Simulation summary

## PdBrCl (Cc), -2% uniaxial strain along [100]
optB88-vdW results
computed minimum direct band gap: 1.067 eV

## Sr2RuBiO6 (Fm-3m)
LAK results
remark: not the ground state
magnetic moment per atom: 0.30 μ_B/atom

## W2MoO9 (Cmmm)
PBEsol results
remark: doubtful: the gap is so narrow that the bands may be inverted
hole conductivity effective mass (directional harmonic mean): 1.839 m_e

## ordered InTe0.5Se0.5 (R3m)
vdW-DF-C09 results
cell volume per atom: 32.4 Å³/atom

## L12-ordered Fe3Pt, +1% biaxial strain in the (001) plane
EAM (force field) results
strain energy: 0.204 meV per atom
mean in-plane stress σ∥ (positive = tensile): 0.130 GPa

## AlSc4N5 (I4/m)
PET-OMat-S (machine-learned potential) results
elastic modulus C44: 165.0 GPa
ν_VRH: 0.206
polycrystalline longitudinal elastic wave velocity vl: 9.733 km/s
speed of sound (shear waves, polycrystal): 5.921 km/s
ΘD (elastic): 875.7 K

## Cs2RbI3 (I4/mmm), -1.5% uniaxial strain along [001]
PBEsol results
strain energy: 1.054 meV per atom
applied uniaxial stress (σ > 0 for tension): -0.423 GPa

## ordered Sn0.5Si1.5GeC (Cm), -1% biaxial strain in the (010) plane
PBE results
electronic DOS in a window of about ±0.2 eV centered on the Fermi energy: 0.265 states/eV per atom
strain energy: 1.992 meV per atom
mean in-plane stress σ∥ (positive = tensile): -1.833 GPa

## RhAg3Sn4 (P2/m)
vdW-DF2 results
electronic DOS in a window of about ±0.2 eV centered on the Fermi energy: 0.592 states/eV per atom

## NbVO4 (Cmmm), +2.25% biaxial strain in the (001) plane
PBE results
remark: not the ground state; doubtful
electronic DOS in a window of about ±0.4 eV centered on the Fermi energy: 0.674 states/eV per atom

## Pt3PdSi4 (Pm)
PBE results
remark: doubtful: it includes the strain energy of another functional's geometry
formation enthalpy: -0.61 eV/atom

## GeSiC2 (P-4m2)
GW (G0W0@PBE) results
computed minimum direct band gap: 2.579 eV

## CuAu-I Ga0.5Al0.5As
LDA results
softest optical mode frequency at q = 0 (negative if unstable): 85.24 cm⁻¹

## B2 TiPt
PBEsol results
remark: without LO-TO splitting
ω_max(Γ): 152 cm⁻¹

## ordered ZnS0.5Se0.5 (P3m1), -0.5% biaxial strain in the (0001) plane
HSE06@PBE results
computed bandgap: 2.41 eV

## PtPdSi2 (Pmn21), -4.5% uniaxial strain along [100]
r²SCAN results
longest Pd–neighbour distance in the first coordination sphere: 2.934 Å
mean transverse strain ε_trans: 1.762 %

## SrAl2TiO6 (I-42m)
rigid-ion Morse (force field) results
remark: doubtful: it relaxed to a cell whose proportions differ from the given one's by over 8%; without LO-TO splitting
ω_max(Γ): 877 cm⁻¹

## TiVO3 (R3c), +2% biaxial strain in the (10-10) plane, other dimensions held
PBE results
largest on-site spin moment: 1.883 Bohr magnetons
strain energy: 10.89 meV per atom
mean in-plane stress σ∥ (positive = tensile): 8.553 GPa

## ordered Mg0.25Zn0.75S (Pmn2_1)
SevenNet-l3i5+D3(BJ) (machine-learned potential) results
formation enthalpy: -1.03 eV/atom

## PbSrHf2O6 (P4/mmm)
PBEsol results
a: 4.119 Å
lattice constant c: 8.241 Å
crystal density: 8.883 g/cm3
⟨dNN⟩: 2.226 Å
d_min(Pb–any atom): 2.912 Å

## CdGa2O4 (I-4)
AM05 results
remark: without LO-TO splitting
ω_max(Γ): 696 cm⁻¹

## Pb6SiO8 (P6_3mc)
PBEsol results
formation enthalpy: -1.50 eV/atom

## Pb2TiRuO6 (I4/m), -0.8% uniaxial strain along [001]
r²SCAN results
mean transverse strain ε_trans: 0.274 %

## MnFe2Pd2Ni7 (P4mm)
PBEsol results
formation enthalpy: -0.07 eV/atom